Q: What does r2SCAN give for hexagonal Zn₃Au₂Ba (space group P6/mmm)?
A: The unscreened plasma energy of free electrons is 5.41 eV, the least unscreened plasma energy over polarisations is 4.23 eV, the lowest plasmon is 8.19 eV, the plasmonic quality −ε1/ε2 at 633 nm is 1.2, the sunlight absorbed by an opaque piece is 25 % and the daylight through a 10 nm film is 34 %.

Task: estimate the r2SCAN result for orthorhombic Zn₆CuRh (space group Pmm2).
Answer: width of hyperbolic range 0.00 eV and mean interband ε2 from 800 to 2500 nm 41